First-principles data

crystal & space group & system & theory & result \\
\hline
Zr$_{3}$IrCoNiAl$_{3}$ & P-6 & +1.2% biaxial strain in the (0001) plane & r2SCAN meta-GGA & average volume per atom 16 Å³ per atom \\
TlPbBr$_{3}$ & Pnma & - & r2SCAN meta-GGA & ΔH$_{f}$ -1.2 eV/atom \\
Rb$_{2}$Cu$_{2}$TiS$_{4}$ & P4$_{2}$/mcm & -0.5% biaxial strain in the (001) plane & r2SCAN meta-GGA & lattice strain perpendicular to the (001) planes 0.383 % \\
Dy$_{2}$RePt$_{3}$Si$_{4}$ & P-4m2 & - & HSE12 & mean density of states in a window of roughly ±0.2 eV centred on E$_{F}$ 0.241 states/eV per atom; near-E$_{F}$ spin polarization -1.55 %; maximum local spin moment 5.058 μ_B \\
La2OsFeSi4 & Amm2 & - & PET-OMat-S (machine-learned potential) & G$_{VRH}$ 70.62 GPa; Young's modulus (Voigt–Reuss–Hill average) 174.1 GPa; Poisson's ratio ν$_{H}$ in the Hill approximation 0.233; longitudinal sound velocity v$_{l}$ (polycrystalline) 5.359 km/s; polycrystalline shear wave velocity 3.163 km/s; elastic Debye temperature θ$_{D}$ 393.0 K \\
LuCr$_{4}$C$_{4}$ & I4/m & - & DFT (PBEsol) & crystal density 7.767 g/cm3; mean nearest-neighbor separation 1.957 Å; cell parameter a 7.728 Å; unit cell dimension c 3.086 Å; avg. NN distance at the Lu site (8 neighbors) 2.521 Å \\
Mg2SbAs3 & Cmc21 & - & r2SCAN meta-GGA & average volume per atom 28 Å³ per atom \\
Nb$_{3}$Mo$_{3}$PbGe & R3 & +3% uniaxial strain along [0001] & PET-OMat-S (machine-learned potential) & average volume per atom 18 Å³ per atom \\